DFT results

r²SCAN+rVV10 with HSE06 band edges predicts that the Fe_Ge defect in Ge4SeS3 (space group #2) (lattice site 2i, frac. coords [0.38, 0.25, 0.88]) (remark: further charges may be stable) has a zero phonon line (hole capture at charge -1) of 1.12 eV, a relaxation energy (hole capture at charge -1) of 0.24 eV, a mean phonon energy (hole capture at charge -1) of 21 meV, an emission peak if radiative (hole capture at charge -1) of 0.88 eV and an emission width at 300 K (hole capture at charge -1) of 0.27 eV.